Computed values

the gas-phase dissociative ionization e⁻ + (CF3)2CO → CF3C(O)CF2⁺ + F + 2 e⁻ (parent molecule: hexafluoroacetone) was studied in B2GP-PLYP-D3(BJ)//ωB97X-D3(BJ) (remark: this method's mean absolute error is over its lab check's limit), where its reaction threshold energy from thermochemistry at 0 K equals 14.19 eV.
Within B2GP-PLYP-D3(BJ)//ωB97X-D3(BJ), the gas-phase dissociative electron attachment e⁻ + HiPr-fmd → CH3CHNHCHNCH(CH3)2 + CH3⁻ (parent molecule: N,N'-diisopropylformamidine) (remark: not checked against measurements) is found to have a reaction threshold energy from thermochemistry at 0 K of 3.43 eV.
Within r²SCAN-D4//ωB97X-D3(BJ), the gas-phase ion-pair formation e⁻ + Sc(NH2)3 → Sc(NH2)2⁺ + NH2⁻ + e⁻ (remark: not checked against measurements) is found to have a reaction threshold energy from thermochemistry at 0 K of 9.32 eV.
the formation of the CF₃CO⁺/F⁻ ion pair in electron collisions with free CF₃COF molecules (parent molecule: trifluoroacetyl fluoride) was studied in PBE0-D3(BJ)//ωB97X-D3(BJ) (remark: not checked against measurements), where its reaction threshold energy from thermochemistry at 0 K equals 10.53 eV.
the gas-phase ion-pair formation e⁻ + GaCl2(NMe2) → GaCl2⁻ + NMe2⁺ + e⁻ was studied in B2GP-PLYP-D3(BJ)//ωB97X-D3(BJ) (remark: not checked against measurements; a ground state's spin is unsure; the ion is taken intact, though it has a lower isomer), where its reaction threshold energy from thermochemistry at 0 K equals 9.02 eV.
the gas-phase dissociative ionization e⁻ + B2Cl4 → BCl2BCl⁺ + Cl + 2 e⁻ (parent molecule: diboron tetrachloride) was studied in PBE0-D3(BJ)//ωB97X-D3(BJ) (remark: not checked against measurements), where its reaction threshold energy from thermochemistry at 0 K equals 12.35 eV.
Within PBE0-D3(BJ)//ωB97X-D3(BJ), the gas-phase ion-pair formation e⁻ + PbOF → PbF⁺ + O⁻ + e⁻ (remark: not checked against measurements) is found to have a reaction threshold energy from thermochemistry at 0 K of 8.89 eV.
the gas-phase dissociative ionization e⁻ + MoCl(OEt) → MoCl + OEt⁺ (rearranged) + 2 e⁻ was studied in PBE0-D3(BJ)//ωB97X-D3(BJ) (remark: not checked against measurements), where its reaction threshold energy from thermochemistry at 0 K equals 9.82 eV.
the gas-phase dissociative electron attachment e⁻ + PH(NMe2) → PH⁻ + NMe2 was studied in PBE0-D3(BJ)//ωB97X-D3(BJ) (remark: not checked against measurements), where its reaction threshold energy from thermochemistry at 0 K equals 1.92 eV.
Within CCSD(T)//ωB97X-D3(BJ), the gas-phase dissociative ionization e⁻ + LaMeCl2 → LaMeCl + Cl⁺ + 2 e⁻ (remark: not checked against measurements) is found to have a reaction threshold energy from thermochemistry at 0 K of 18.16 eV.
Within B2GP-PLYP-D3(BJ)//ωB97X-D3(BJ), the gas-phase reaction e + CHI → CI + H⁺ + 2e (remark: this method's mean absolute error is over its lab check's limit; a ground state's spin is unsure) is found to have a reaction threshold energy from thermochemistry at 0 K of 16.96 eV.
the reaction SiHF₃(g) + e⁻ → SiF₃⁻(g) + H(g) was studied in ωB97M-V//ωB97X-D3(BJ) (remark: not checked against measurements), where its reaction threshold energy from thermochemistry at 0 K equals 1.74 eV.
the gas-phase ion-pair formation e⁻ + SiMe3(NHtBu) → SiMe3⁻ + NHtBu⁺ (rearranged) + e⁻ was studied in r²SCAN-D4//ωB97X-D3(BJ) (remark: not checked against measurements), where its reaction threshold energy from thermochemistry at 0 K equals 8.37 eV.
Within r²SCAN-D4//ωB97X-D3(BJ), electron-impact cracking of Ni(CO)₂(N₂) gas to Ni(CO)(N₂)⁺ + CO + 2e⁻ (remark: not checked against measurements; the double hybrid and the other functionals disagree) is found to have a reaction threshold energy from thermochemistry at 0 K of 9.78 eV.
Within ωB97M-V//ωB97X-D3(BJ), the gas-phase dissociative ionization e⁻ + GaBr3(PMe3) → GaBr2(PMe3)⁺ + Br + 2 e⁻ (remark: not checked against measurements) is found to have a reaction threshold energy from thermochemistry at 0 K of 9.72 eV.
the gas-phase dissociative ionization e⁻ + i-C4H10 → iBu + H⁺ + 2 e⁻ (parent molecule: isobutane) was studied in PBE0-D3(BJ)//ωB97X-D3(BJ), where its reaction threshold energy from thermochemistry at 0 K equals 17.79 eV.
Within PBE0-D3(BJ)//ωB97X-D3(BJ), Cl-atom loss on electron ionization of gaseous LaCl₂(NCO) (products: LaCl(NCO)⁺ + Cl + 2 e⁻) (remark: not checked against measurements) is found to have a reaction threshold energy from thermochemistry at 0 K of 11.05 eV.
the gas-phase dissociative electron attachment e⁻ + PMe2(iPr) → PMe2⁻ + iPr was studied in r²SCAN-D4//ωB97X-D3(BJ) (remark: not checked against measurements), where its reaction threshold energy from thermochemistry at 0 K equals 2.10 eV.
Within r²SCAN-D4//ωB97X-D3(BJ), the gas-phase ion-pair formation e⁻ + GaH2(NMe2) → GaH(NMe2)⁺ + H⁻ + e⁻ (remark: not checked against measurements) is found to have a reaction threshold energy from thermochemistry at 0 K of 9.37 eV.
Within r²SCAN-D4//ωB97X-D3(BJ), the gas-phase DEA reaction e⁻ + SeI → Se + I⁻ (remark: not checked against measurements) is found to have a reaction threshold energy from thermochemistry at 0 K of -0.85 eV.
the gas-phase dissociative electron attachment e⁻ + InMe2(OSiH3) → InMe2⁻ + SiH3O was studied in ωB97M-V//ωB97X-D3(BJ) (remark: not checked against measurements), where its reaction threshold energy from thermochemistry at 0 K equals 3.05 eV.
Within r²SCAN-D4//ωB97X-D3(BJ), the gas-phase dissociative electron attachment e⁻ + GeMe3(NCO) → GeMe3 + NCO⁻ (remark: not checked against measurements) is found to have a reaction threshold energy from thermochemistry at 0 K of 1.02 eV.
Within PBE0-D3(BJ)//ωB97X-D3(BJ), the gas-phase dissociative electron attachment e⁻ + SnCl4(PMe3) → SnCl3(PMe3) + Cl⁻ (remark: not checked against measurements) is found to have a reaction threshold energy from thermochemistry at 0 K of -0.23 eV.
the gas-phase dissociative electron attachment e⁻ + CH2NMe2 → NMe2 + CH2⁻ (parent molecule: dimethylaminomethyl radical) was studied in CCSD(T)//ωB97X-D3(BJ) (remark: not checked against measurements), where its reaction threshold energy from thermochemistry at 0 K equals 3.45 eV.
the NH₂⁺ + TaF + 2e⁻ fragmentation channel of gas-phase TaF(NH₂) under electron impact was studied in PBE0-D3(BJ)//ωB97X-D3(BJ) (remark: not checked against measurements; a ground state's spin is unsure), where its reaction threshold energy from thermochemistry at 0 K equals 15.64 eV.
Within ωB97M-V//ωB97X-D3(BJ), the gas-phase dissociative electron attachment e⁻ + SiMe2(SiMe3) → SiMe(SiMe3) + CH3⁻ (remark: not checked against measurements) is found to have a reaction threshold energy from thermochemistry at 0 K of 2.79 eV.
Within r²SCAN-D4//ωB97X-D3(BJ), the formation of the GaH⁺/Cl⁻ ion pair in electron collisions with free GaHCl molecules (remark: not checked against measurements) is found to have a reaction threshold energy from thermochemistry at 0 K of 7.96 eV.
the gas-phase dissociative electron attachment e⁻ + Ni(EtCp)H → NiH⁻ + EtCp was studied in r²SCAN-D4//ωB97X-D3(BJ) (remark: not checked against measurements; a ground state's spin is unsure), where its reaction threshold energy from thermochemistry at 0 K equals 2.43 eV.
Within B2GP-PLYP-D3(BJ)//ωB97X-D3(BJ), the gas-phase ion-pair formation e⁻ + AlH3(OMe2) → AlH2(OMe2)⁺ + H⁻ + e⁻ (remark: not checked against measurements) is found to have a reaction threshold energy from thermochemistry at 0 K of 8.29 eV.
Within B2GP-PLYP-D3(BJ)//ωB97X-D3(BJ), the gas-phase dissociative ionization e⁻ + CHF2CN → CHFCN⁺ + F + 2 e⁻ (parent molecule: difluoroacetonitrile) (remark: this method's mean absolute error is over its lab check's limit) is found to have a reaction threshold energy from thermochemistry at 0 K of 14.27 eV.
the gas-phase ion-pair formation e⁻ + RhCp(CO)(PF3) → RhCp(PF3)⁻ + CO⁺ + e⁻ was studied in r²SCAN-D4//ωB97X-D3(BJ) (remark: not checked against measurements), where its reaction threshold energy from thermochemistry at 0 K equals 14.69 eV.
Within ωB97M-V//ωB97X-D3(BJ), the gas-phase reaction e + TaFCl₄ → TaFCl₃ + Cl⁺ + 2e (remark: not checked against measurements) is found to have a reaction threshold energy from thermochemistry at 0 K of 16.73 eV.